Formula	Symmetry	System	Theory	Result
AlB2-type TaB2	P6/mmm	-3% uniaxial strain along [11-20], other dimensions held	hybrid DFT (HSE06)	density of states within about 0.2 eV of the Fermi level 0.272 states/eV per atom; mean Fermi velocity 10.59 10⁵ m/s; energy relative to the unstrained cell 17.83 meV/atom; uniaxial stress, positive in tension -22.14 GPa
SnY2S	#166	on the lattice of Y2GeS	DFT (r2SCAN)	density of states within about 0.2 eV of the Fermi level 0.377 states/eV per atom; mean Fermi velocity 4.440 10⁵ m/s
CuSi	#221	-	DFT (r2SCAN)	density of states within about 0.2 eV of the Fermi level 0.376 states/eV per atom; mean Fermi velocity 12.23 10⁵ m/s
PtCuF6	#148	-	r²SCAN+SOC	density of states within about 0.2 eV of the Fermi level 0.650 states/eV per atom; largest spin moment on one atom 0.768 μB; largest orbital moment on one atom, in size 0.069 μB